{"formula": "the reaction Ta(CH3)3Cl2(g) + 3 Al(CH3)3(g) → Al3Ta(s) + 5 C2H6(g) + 2 CH3Cl(g)", "xc": "RPBE//rev-vdW-DF2", "remark": "this method missed its lab check, putting depositions too far uphill", "electronic energy of reaction [eV]": -2.62, "reaction Gibbs energy at 200 °C with all gaseous species at partial pressures of 1 bar [eV]": -2.70, "reaction Gibbs energy at 300 °C with all gaseous species at partial pressures of 1 bar [eV]": -2.80, "reaction Gibbs energy at 400 °C with all gaseous species at partial pressures of 1 bar [eV]": -2.87}
{"formula": "the gas-phase dissociative electron attachment e⁻ + HfCl3(OPh) → HfCl2(OPh) + Cl⁻", "xc": "B2GP-PLYP-D3(BJ)//ωB97X-D3(BJ)", "remark": "not checked against measurements", "0 K thermochemical limit for the reaction [eV]": 1.81}
{"formula": "β-Si3N4", "sg": "P63/m", "case": "Pt on Si's site, charge -4, Pt relaxed off the site, no free-carrier scattering, 1e20 defects/cm³, averaged over directions", "xc": "HSE06 (partly with r2SCAN force constants) + T-matrix and Boltzmann transport", "remark": "the same calculation in r2SCAN missed its lab check on dopants that give free carriers; the defect's scattering is probably a little low; this method makes the pure crystal's conductivity far too high", "lattice thermal conductivity at 300 K with a boundary scattering length of 20 nm [W/(m·K)]": 13.9, "lattice thermal conductivity at 300 K with a boundary scattering length of 100 nm [W/(m·K)]": 21.6, "lattice thermal conductivity at 300 K with a boundary scattering length of 1000 nm [W/(m·K)]": 28.5}
{"formula": "step MoF6* + Si* → MoF5* + SiF* on the Si-terminated (112) facet of the tetragonal phase of MoSi2", "xc": "RPBE//rev-vdW-DF2", "remark": "this method puts whole depositions too far uphill; the surface itself rearranges", "reaction energy with each species adsorbed separately [eV]": -0.23}
{"formula": "bcc V", "xc": "r2SCAN + Boltzmann transport with electron-phonon scattering", "remark": "the mean free path is too short for Boltzmann transport to be reliable", "ρph(295 K) [μΩ cm]": 29.5, "phonon-limited electron mean free path at 295 K, calculated as ρλ divided by the phonon-limited resistivity [nm]": 1.19}
{"formula": "the gas-phase dissociation Fe(OH) → Fe + OH", "xc": "CCSD(T)//ωB97X-D3(BJ)", "remark": "not checked against measurements; a ground state's spin is unsure", "bond dissociation energy at 0 K [eV]": 3.47}
{"formula": "Mo(NH)(CO)3 adsorbed on Mo/N-terminated β-Mo2N(001)", "xc": "rev-vdW-DF2", "smallest bond length between Mo of the adsorbate and N of the surface [Å]": 2.16, "minimum Mo(ads)-Mo(surf) bond distance [Å]": 2.63, "smallest bond length between C of the adsorbate and Mo of the surface [Å]": 2.10, "smallest bond length between O of the adsorbate and Mo of the surface [Å]": 2.18, "smallest bond length between N of the adsorbate and Mo of the surface [Å]": 2.11, "maximum Mo-C bond length within the adsorbate [Å]": 2.21}
{"formula": "heavily Sn-doped 4H-SiC (P6_3mc) with 2.08% substitution on the Si sublattice (1.0×10²¹ cm⁻³)", "case": "periodically repeated neutral dopants, h site coordinated by 4 C, r2SCAN lattice constants of the pristine host, site symmetry 3m, no SOC", "xc": "LAK on r2SCAN geometries", "remark": "not checked against measurements; another form is close in energy, and other methods may prefer it", "doping-induced valence band edge shift (aligned at the host cores) [eV]": 0.007, "valence-band-edge spectral weight after doping [%]": 97, "Sn share of the VB edge [%]": 1.7, "doping-induced conduction band edge shift (aligned at the host cores) [eV]": 0.008, "retained spectral weight at the conduction band minimum (CBM) [%]": 98, "fraction of the conduction band edge state on tin [%]": 2.1}
{"formula": "the reaction CH3NH2* → CH2NH2* + H* on Si-terminated TaSi2(10-12)", "xc": "optB88-vdW//rev-vdW-DF2", "remark": "the same calculation in rev-vdW-DF2 missed its lab check", "activation energy from the adsorbed reactant [eV]": 1.46, "apparent activation energy relative to the gas-phase reactant [eV]": 0.42}
{"formula": "Rh(EtCp)(cod) adsorbed on Rh(211)", "case": "cod: 1,5-cyclooctadiene", "xc": "rev-vdW-DF2", "remark": "some starts fell apart, so it may be short-lived", "minimum Rh(ads)-Rh(surf) bond distance [Å]": 2.70, "smallest bond length between C of the adsorbate and Rh of the surface [Å]": 2.04, "d_max(C-C) within the adsorbate [Å]": 1.54, "maximum Rh-C bond length within the adsorbate [Å]": 2.23}
{"formula": "dipolar dissociation (DD) channel e⁻ + AlCl3(PH3) → Cl⁻ + [AlCl2(PH3)]⁺ + e⁻ (gas phase)", "xc": "ωB97M-V//ωB97X-D3(BJ)", "remark": "not checked against measurements", "0 K thermochemical limit for the reaction [eV]": 7.88}
{"formula": "orthorhombic CoLuC2", "sg": "Amm2", "case": "r2SCAN-optimized geometry with lattice parameters a < b < c", "xc": "GGA-PBEsol", "ρλ along the a axis at constant λ [×10⁻¹⁶ Ω m²]": 12.7, "ρ₀λ product along b (constant mean free path approximation) [×10⁻¹⁶ Ω m²]": 28.7, "c-axis ρ₀λ figure of merit in the constant-mean-free-path approximation [×10⁻¹⁶ Ω m²]": 23.1, "resistivity-mean free path product ρλ in the constant-λ approximation (from the orientationally averaged conductivity) [×10⁻¹⁶ Ω m²]": 19.1}
{"formula": "tetragonal ZrO2", "case": "zirconium-site ruthenium, each chemical potential set to the energy per atom of the pure element", "xc": "HSE06", "remark": "a hybrid suits this metal reservoir poorly; not checked against measurements", "defect formation energy of the -4 charge state for EF at the valence band edge [eV]": 24.75}
{"formula": "H-passivated Ge(100)-2×1 surface made up of H–Ge–Ge–H dimers", "case": "band of the rock of CH3 bonded to Si (mixed with the antisymmetric Si-C stretch of CH3 bonded to Si; the 2nd highest in wavenumber of 3 such; 2 modes per cell) at the reacting site after the step Ge-H* + SiMe3(NMe2) → Ge-SiMe3* + HNMe2, computational cell 1.3 nm² in area", "xc": "GGA-PBEsol", "remark": "not checked against measurements; the product may have lower forms; rough, from few k-points", "sum of the two in-plane components of the infrared intensity per cell [km/mol]": 3.6}
{"formula": "pristine (100) surface of TiN", "case": "reaction [C4H10O3P]* + Mo(PhEt)2 → [C4H10O3P]Mo(PhEt)* + PhEt (Mo(PhEt)2 = bis(ethylbenzene)molybdenum) at a full inhibitor layer of butylphosphonic acid (bound by BuPO3H2 → PC4H10O3* + ½ H2; 5.6 per nm²), 1.78 nm² of surface per supercell", "xc": "optB88-vdW//r2SCAN+rVV10", "remark": "not checked against measurements; from a constrained structure, not a true saddle", "transition-state energy relative to the separated reactants [eV]": 8.01, "activation barrier relative to the adsorbed state [eV]": 8.74}
{"formula": "NF3 adsorbate on a hydroxylated Y2O3(111) surface (bixbyite structure) with a bridging OH coverage of 3.1 per nm²", "case": "adsorbed without dissociation, 0.52/nm²", "xc": "r2SCAN+rVV10", "remark": "at best metastable, as a reacted form is lower in r2SCAN+rVV10", "slab deformation energy [eV]": 0.01, "deformation energy of the adsorbate [eV]": 0.00, "adsorbate-slab interaction energy, excluding deformation energies [eV]": -0.46, "dispersion component of the adsorption energy from the nonlocal correlation functional [eV]": -0.21, "zero-point vibrational energy difference upon adsorption [eV]": 0.02, "highest harmonic wavenumber of the adsorbate [cm-1]": 1035}
{"formula": "Co–Mo pair (neutral atoms, isolated)", "case": "lowest-lying state found, taken as positive with the positive pole at Mo", "xc": "scalar-relativistic r2SCAN", "dipole moment function μ(R) at R = 1.2 Å [D]": 2.21, "dipole moment function μ(R) at R = 1.3 Å [D]": 1.11, "dipole moment function μ(R) at R = 1.4 Å [D]": 1.13, "dipole moment function μ(R) at R = 1.5 Å [D]": 1.16, "dipole moment function μ(R) at R = 1.6 Å [D]": 1.18, "dipole moment function μ(R) at R = 1.8 Å [D]": 1.26}
{"formula": "bare m-HfO2(-111) surface", "case": "ordered monolayer of the thiol C11H25NS (R-SH → RS* + H*, R = 11-aminoundecyl, H* on a surface anion)", "xc": "rev-vdW-DF2", "remark": "not checked against measurements; a small difference, which magnifies errors; at one density or more, protons moved, so the layer isn't quite the equation's product", "ΔE per added molecule (2.29 → 4.58 molecules/nm², ΔE < 0 favorable) [eV]": -1.8}
{"formula": "gas-phase dissociative electron attachment e⁻ + Te(NHMe)2 → Te(NHMe) + NHMe⁻", "xc": "PBE0-D3(BJ)//ωB97X-D3(BJ)", "remark": "not checked against measurements", "0 K thermochemical limit for the reaction [eV]": 1.67}
{"formula": "tetragonal GeSi3", "sg": "P-4m2", "case": "germanium-site selenium, ordered structure, atoms exchanged with the bulk elements", "xc": "r2SCAN with HSE06 band edges", "remark": "not checked against measurements", "formation energy with the Fermi level at midgap [eV]": 1.25, "favoured charge state with the Fermi energy at the middle of the band gap [e]": 1}
{"formula": "the reaction CH3C(CH2)N* → CH3C(CH)N* + H* on Mo(111)", "xc": "rev-vdW-DF2", "remark": "this method missed its lab check", "activation energy from the adsorbed reactant [eV]": 0.26}
{"formula": "slab model of the tetragonal Hf0.5Zr0.5O2 (101) surface (P42/nmc, free-standing, 6 cation layers)", "case": "indices in the a, b, c = 3.6, 3.6, 5.2 Å setting, Hf/Zr alternating plane by plane, after adsorption of 2 H2O per side per 45 Å² cell", "xc": "one-shot HSE06 on r2SCAN+rVV10 orbitals and geometries", "remark": "this method missed its lab check; sensitive to the arrangement of H; the k-mesh can miss a band edge", "bulk-referenced IP of the surface with the higher vacuum energy [eV]": 7.87, "ionisation energy from the bulk band edge (face with the lower vacuum level) [eV]": 7.71}
{"formula": "transition state of the gas-phase ligand exchange Ir(hfac)(CO)2 + AlH3 → IrH(CO)2 + AlH2(hfac)", "case": "singlet path, step 1 of 2; hfac: hexafluoroacetylacetonate", "xc": "ωB97X-D3(BJ)", "distance between the Ir and O atoms whose bond is broken in the reaction [Å]": 2.05, "iridium-oxygen bond order from Mayer analysis for the bond that the reaction breaks": 0.81, "distance between the Al and H atoms whose bond is broken in the reaction [Å]": 1.60, "aluminum-hydrogen bond order from Mayer analysis for the bond that the reaction breaks": 0.92, "Ir–H separation for the bond created by the reaction [Å]": 2.87, "Mayer bond order of the new Ir–H bond made by the reaction": 0.03}
{"formula": "gaseous CH3C(NH)NH2", "case": "partial pressure 10 Pa in 100 Pa of N2", "xc": "unimolecular rate theory on r2SCAN-D4//PBE0-D3(BJ)", "remark": "the same calculation in ωB97M-V missed its lab check on main-group rates; faster routes may be missing", "log10 of the total first-order rate constant for one-step unimolecular decomposition, in s⁻¹, at 100 °C": -23.7, "log10 of the total first-order rate constant for one-step unimolecular decomposition, in s⁻¹, at 200 °C": -15.9, "log10 of the total first-order rate constant for one-step unimolecular decomposition, in s⁻¹, at 300 °C": -10.9, "log10 of the total first-order rate constant for one-step unimolecular decomposition, in s⁻¹, at 400 °C": -7.2, "temperature for a total one-step unimolecular decomposition rate of 0.01 s⁻¹ [°C]": 610}